Calculated properties

| crystal | symmetry | case | method | heat of solution of Ta [eV] | heat of solution of Ta at saturation [eV] | change of volume by one atom of Ta [Å³] |
|---|---|---|---|---|---|---|
| TiIrSi | Pnma | Ta as a dilute alloying solute | DFT-r2SCAN | -1.14 | 0.04 | 0.7 |
| Sc2Zr3N4 | P-3m1 | Ta as a dilute alloying solute | DFT-r2SCAN | 0.37 | 0.37 | -5.3 |